Simulation summary

| Compound | Symmetry | Case | Functional | Remark | Result |
|---|---|---|---|---|---|
| Al1 Hf1 Pd5 | P4/mmm, tetragonal | - | hybrid DFT (HSE06) | doubtful | density of states N(E) averaged over approximately EF ± 0.4 eV 0.148 states/eV per atom |
| Pt2 Si1 | I4/mmm, tetragonal | In-on-Pt substitution (In_Pt), substitution level 1/16 | DFT (r2SCAN) | - | density of states N(E) averaged over approximately EF ± 0.4 eV 0.312 states/eV per atom |
| Al2 Ga1 Pt4 Y1 | R-3m, rhombohedral | neutral Al antisite on the Ga site (Al_Ga), pure-element reservoirs, 32-atom supercell | TM | doubtful: it includes the strain energy of another functional's geometry | E_form -0.75 eV |
| La4Pt3Cu | Pmm2 | neutral Cu interstitial, 32-atom cell, from the pure elements | DFT (r2SCAN) | - | E_form 0.78 eV |